Calculated properties

HfO2(-111) (monoclinic, hydroxylated, 2.3 terminal OH nm⁻² + 2.3 bridging OH nm⁻²), C atom (in C8H19N2OW; bonded to 3 H and C; one of 6 alike) of the adsorbed product of the step O-W(NtBu)2(NMe2)* + H2O → O-W(NtBu)2(OH)* + HNMe2 (earlier: W(NtBu)2(NMe2)2 binds at O-H and loses NMe2 as HNMe2), areal coverage of 0.76 per square nanometer | PBEsol ΔSCF on r²SCAN+rVV10 geometries (remark: not checked against measurements; the product may have lower forms) | core-level C 1s binding-energy shift (relative to C bonded to 3 H and C in gaseous W(NtBu)2(NMe2)2): -0.12 eV
(101) surface of α-cristobalite SiO2 with a single-silanol density of 4.9 nm⁻², C atom (in C5H12CuNO; bonded to H, O and 2 C) of the adsorbed product of the step O-H* + Cu(dmap)2 → O-Cu(dmap)* + Hdmap (dmap = 1-dimethylamino-2-propoxo), areal coverage of 0.61 per square nanometer | HSE06 ΔSCF on r²SCAN+rVV10 geometries (remark: not checked against measurements; the product may have lower forms) | core-level C 1s binding-energy shift (relative to C bonded to 4 H in gaseous CH4): 1.58 eV
O-precovered Ru(0001) (0.25 ML, hcp sites, 2×2), C atom (in C6H18HfN3; bonded to 3 H and N; one of 6 alike) of the adsorbed product of the step Hf(NMe2)4 → Hf(NMe2)3* + NMe2*, areal coverage of 0.99 per square nanometer | PBEsol ΔSCF on r²SCAN+rVV10 geometries (remark: not checked against measurements; the product may have lower forms) | core-level C 1s binding-energy shift (relative to C bonded to 3 H and N in gaseous Hf(NMe2)4, a mean over 8 such atoms, after adding the adsorbate-free surface's work function): -0.45 eV
β-Si3N4(0001) with 6.0 NH2 and 6.0 NH per nm², C atom (in C6H18N3Zr; bonded to 3 H and N; one of 2 alike) of the adsorbed product of the step N-Zr(NEtMe)3* + NH3 → N-Zr(NH2)(NEtMe)2* + HNEtMe (earlier: Zr(NEtMe)4 binds at N-H and loses NEtMe as HNEtMe), coverage 0.67 per nm² | PBEsol ΔSCF on r²SCAN+rVV10 geometries (remark: not checked against measurements; the product may have lower forms) | core-level C 1s binding-energy shift (relative to C bonded to 3 H and N in gaseous Zr(NEtMe)4, a mean over 4 such atoms): -1.50 eV